RbNa3Ag8 (R3m, #160)
functional: anisotropic Eliashberg theory in r²SCAN
anisotropic Eliashberg Tc (r2SCAN, with any spin-orbit correction): 0.0 K

Nb4SiC3 MAX phase
functional: anisotropic Eliashberg theory in r²SCAN
anisotropic Eliashberg Tc (r2SCAN, with any spin-orbit correction): 11.0 K

YMg4Pd (Pmma, #51)
functional: anisotropic Eliashberg theory in r²SCAN
anisotropic Eliashberg Tc (r2SCAN, with any spin-orbit correction): 0.0 K

Ti4C3N (R-3m, #166)
functional: anisotropic Eliashberg theory in r²SCAN
anisotropic Eliashberg Tc (r2SCAN, with any spin-orbit correction): 0.0 K

Sc4NiGe8 (Pmm2, #25)
functional: anisotropic Eliashberg theory in r²SCAN
anisotropic Eliashberg Tc (r2SCAN, with any spin-orbit correction): 0.2 K

Sc5Ti3N8 (R-3m, #166)
functional: anisotropic Eliashberg theory in r²SCAN
anisotropic Eliashberg Tc (r2SCAN, with any spin-orbit correction): 0.7 K

Sc3ZrN3 (C2/m, #12), spin-orbit: if heavy
functional: anisotropic Eliashberg theory in r²SCAN
anisotropic Eliashberg Tc (r2SCAN, with any spin-orbit correction): 0.3 K

La3Ni2In7 (Cmmm)
functional: anisotropic Eliashberg theory in r²SCAN
anisotropic Eliashberg Tc (r2SCAN, with any spin-orbit correction): 1.5 K

Mg2ScO3 (Immm, #71)
functional: anisotropic Eliashberg theory in r²SCAN
anisotropic Eliashberg Tc (r2SCAN, with any spin-orbit correction): 2.4 K

Na3BaGe3 (P63/m)
functional: anisotropic Eliashberg theory in r²SCAN
anisotropic Eliashberg Tc (r2SCAN, with any spin-orbit correction): 1.7 K

La2Rh2Zn (C2/c, #15)
functional: anisotropic Eliashberg theory in r²SCAN
anisotropic Eliashberg Tc (r2SCAN, with any spin-orbit correction): 1.1 K

CuAl2Se4 (I-4, #82), spin-orbit: if heavy
functional: anisotropic Eliashberg theory in r²SCAN
anisotropic Eliashberg Tc (r2SCAN, with any spin-orbit correction): 1.2 K

Y4BSe3 (Cmmm)
functional: anisotropic Eliashberg theory in r²SCAN
anisotropic Eliashberg Tc (r2SCAN, with any spin-orbit correction): 0.0 K

Ti4GaAl5 (P4/m, #83), spin-orbit: if heavy
functional: anisotropic Eliashberg theory in r²SCAN
anisotropic Eliashberg Tc (r2SCAN, with any spin-orbit correction): 0.0 K

YRh3Si2 (Imma)
functional: anisotropic Eliashberg theory in r²SCAN
anisotropic Eliashberg Tc (r2SCAN, with any spin-orbit correction): 0.0 K

Sr2Pd4As3 (I-4m2, #119)
functional: anisotropic Eliashberg theory in r²SCAN
anisotropic Eliashberg Tc (r2SCAN, with any spin-orbit correction): 0.3 K

Y8InSe4 (I4/m, #87)
functional: anisotropic Eliashberg theory in r²SCAN
anisotropic Eliashberg Tc (r2SCAN, with any spin-orbit correction): 0.0 K

ScNi2 (Fd-3m, #227)
functional: anisotropic Eliashberg theory in r²SCAN
anisotropic Eliashberg Tc (r2SCAN, with any spin-orbit correction): 0.0 K

Nb3SiC (Cmcm)
functional: anisotropic Eliashberg theory in r²SCAN
anisotropic Eliashberg Tc (r2SCAN, with any spin-orbit correction): 1.3 K

Pd3S4 (Fd-3m)
functional: anisotropic Eliashberg theory in r²SCAN
anisotropic Eliashberg Tc (r2SCAN, with any spin-orbit correction): 0.0 K

Sr2CuGeSi2 (Pmm2), spin-orbit: if heavy
functional: anisotropic Eliashberg theory in r²SCAN
anisotropic Eliashberg Tc (r2SCAN, with any spin-orbit correction): 0.3 K

Y2Mg3Zn3 (R3m, #160)
functional: anisotropic Eliashberg theory in r²SCAN
anisotropic Eliashberg Tc (r2SCAN, with any spin-orbit correction): 0.0 K

ZrNi5B2 (Immm, #71)
functional: anisotropic Eliashberg theory in r²SCAN
anisotropic Eliashberg Tc (r2SCAN, with any spin-orbit correction): 0.0 K

Ti2Ge3Si (C2221)
functional: anisotropic Eliashberg theory in r²SCAN
anisotropic Eliashberg Tc (r2SCAN, with any spin-orbit correction): 0.0 K